- amorphous HfO2 with 6.7 F per nm², Si atom (bonded to 4 Cl) of intact adsorbed SiCl4, coverage 0.84 per nm²: PBEsol ΔSCF on r2SCAN+rVV10 geometries (remark: not checked against measurements; one small patch, and a learned potential made the glass; the surface is metastable, as it has a lower form; at best metastable, as a reacted form is lower) ΔBE(Si 2p3/2) vs. gas-phase SiCl4 (reference Si bonded to 4 Cl) -0.23 eV
- transition state of the gas-phase ligand exchange WH2Cp2 + SiH3N(CH3)2 → WH(N(CH3)2)Cp2 + SiH4, reaction path with spin multiplicity 1: ωB97X-D3(BJ) absolute value of the imaginary frequency 508 cm^-1, r_W–Si (extra reactant–reactant bond) 3.46 Å, Mayer bond order for the additional inter-reactant W-Si bond 0.19, net Hirshfeld charge on the first reactant moiety 0.32 e
- diffusion of the pair of substitutional Mn and a vacancy on Si sites along the (131) twin boundary in C54 TiSi2, with a the shortest axis and c the longest: r²SCAN (remark: not checked against measurements) migration energy barrier in the [10-1] direction 1.50 eV, activation energy for in-plane migration normal to [10-1] 2.06 eV, minimum migration barrier over directions, relative to the bulk value 0.59 eV, migration barrier in the easiest direction minus the bulk's, plus the segregation energy -1.17 eV
- germanium (Fd-3m, #227), Ge vacancy in the core of the 90° partial dislocation of Shockley type, Burgers vector 1/6⟨112⟩, line along ⟨110⟩, glide plane (111), core structure: glide set, with the single-period reconstruction, one defect per 16.1 Å of line: r²SCAN (remark: this method missed its lab check in Si; may include the metastable core's own relaxation) defect–dislocation binding energy at midgap E_F, q = -1 at the core and q = -2 in the bulk, positive for attraction 1.93 eV, segregation energy to the dislocation for charge state 0, sign chosen so that positive means attraction 1.95 eV, segregation energy to the dislocation for charge state -1, sign chosen so that positive means attraction 1.90 eV
- single Mg adatom at a close-packed step on the Pt(100) surface: transition-state theory on r2SCAN+rVV10 (remark: this method missed its lab check on barriers; the program warned about an electronic state) terrace diffusion hop rate per path at 25 °C 0.30 s⁻¹, terrace diffusion hop rate per path at 100 °C 140 s⁻¹, terrace diffusion hop rate per path at 250 °C 150000 s⁻¹, terrace diffusion hop rate per path at 400 °C 7.4e+06 s⁻¹
- amorphous Al2O3 surface at a coverage of 7.2 OH per nm², O atom (bonded to C and Si; accepting an H bond from N, accepting an H bond from O) of intact adsorbed (3-aminopropyl)triethoxysilane, surface coverage 0.45 nm⁻²: HSE06 ΔSCF on r2SCAN+rVV10 geometries (remark: its lab check passed, but had no case like this; one small patch, and a learned potential made the glass; the surface is metastable, as it has a lower form) O 1s BE (vs. E_vac of the adsorbate-free surface, one-point calibration to experiment) 537.64 eV, O 1s BE shift from the substrate signal 1.65 eV
- O_i near the a-Al2O3/a-In3GaZn2O8 interface, defect 2.8 Å deep in amorphous In3GaZn2O8 from interface 1, attached to 1 In, 1 O and 1 Zn when its charge is +2, to 1 Al, 2 In and 1 Zn when it is -2: HSE (remark: one site in one model; the glass itself may hold the carrier; not converged with the cell's size; its depth differs with its charge; this method missed its lab check; includes rebonding) configuration-coordinate difference ΔQ between the 0 and -2 charge states 25.9 amu^½ Å
- the reaction CH3* → CH2* + H* on Al-terminated D023-ZrAl3(110): RPBE//rev-vdW-DF2 energy barrier for the surface reaction from the adsorbed initial state 1.44 eV
- B diffusion along the Σ9 (114)[1-10] symmetric tilt grain boundary in bcc Mo: GGA-PBEsol (remark: the same calculation in r2SCAN missed its lab check) ΔE for moving the solute from its most stable bulk Mo site to the segregation site (negative = downhill) -3.47 eV
- gas-phase reaction Pt(CH3)2(CO)2 + N2H4 → Pt(NH2NH)(CH3)(CO)2 + CH4: ωB97M-V//ωB97X-D3(BJ) (remark: this method missed its lab check on transition metals' reaction enthalpies) enthalpy change of the reaction at 298 K -21.1 kJ/mol, Δ_rG(100 °C, 1 bar) -10.9 kJ/mol, Δ_rG(200 °C, 1 bar) -8.2 kJ/mol, Δ_rG(300 °C, 1 bar) -5.5 kJ/mol, Δ_rG(400 °C, 1 bar) -2.8 kJ/mol
- C substituting for O, with H added, near the a-Al2O3/a-InGaZnO4 interface, 2.8 Å deep in a-InGaZnO4, measured from interface 1: HSE (remark: one site in one model; its depth differs with its charge; this method missed its lab check) isotropic 69Ga hyperfine parameter at the most spin-polarized atom in charge state +4 1811.3 MHz
- ZrN (Fm-3m), cleavage on the (110) plane, with a stepped cut in a cell of 4.59 × 6.49 Å: r2SCAN+rVV10 on r2SCAN geometries (remark: not checked against measurements; r2SCAN probably overstates the clean faces' magnetism) ideal work of separation to form two relaxed surfaces in the most favorable configuration found with r2SCAN 5.11 J/m^2
- tantalum nitride(01-12) (P-6m2, #187), WC-type structure, 16.3 Å slab, cut between atomic planes 0.42 Å apart, with N outermost on one side and Ta on the other, reconstructed in a cell of 2.94 × 11.69 Å, on the side cut with N outermost, for the outermost N atom: r²SCAN (remark: r2SCAN probably overstates the clean faces' magnetism) Bader effective charge Q -1.41 e, minimum N-Ta distance 1.922 Å, atomic moment μ_at 0.00 Bohr magnetons
- the fourth transition state in the aqueous cleavage of the Si-N bond of SiF3-N(SiH3)2 (a cluster model of silicon nitride) by water, 6 further explicit waters, in pure water, associative path; at this point: Si-N breaks: ωB97M-V/SMD//B3LYP-D4 Wiberg bond order between the central Si and the leaving N 0.25, IAO partial charge of the central Si 2.03 e, IAO atomic charge on the departing N atom -1.14 e
- amorphous InGaZnO4 with 6.9 OH per nm², band of the symmetric C-H stretch of CH3 bonded to N (2 modes per cell) at the reacting site before the step O-H* + O-SiMe2(NMe2)* → (O)2SiMe2* + HNMe2 (earlier: SiMe2(NMe2)2 binds at O-H and loses NMe2 as HNMe2), 1.2 nm² cell: r2SCAN+rVV10 (remark: one small patch, and a learned potential made the glass) avg. bond length (stretching bonds) 1.098 Å, Cartesian force constant of the bonded pair projected onto the bond axis 28.3 eV/Å²
- amorphous SiO2 with 4.1 OH per nm², reaction O-H* + O-NbF4* → (O)2NbF3* + HF (later ligand exchange; following O-H* + NbF5 → O-NbF4* + HF; the grafted Nb is bonded to one O and one OH of the surface), 1.45 nm² cell: ωB97M-V//r2SCAN+rVV10 (remark: r2SCAN+rVV10 missed its lab check on barriers; a lower path may exist; one patch of a glass that a learned potential made; the saddle may be that of another motion) energy barrier 1.13 eV, reverse reaction barrier relative to the adsorbed product state 0.02 eV, overall activation energy, largest rise from any state to a later one, with desorption included 1.39 eV